First-principles data

* Cu3Al (Pmmn), free-standing 0.6 nm diameter [010] nanowire, with the a axis shorter than b, 12 atoms per repeat, as Al3Cu9: r2SCAN meta-GGA (remark: partly reconstructed from the ideal cut) mean change in bond length after relaxation, relative to the as-cut structure 1.2 %, maximum transverse internuclear separation d_max in the wire 4.6 angstrom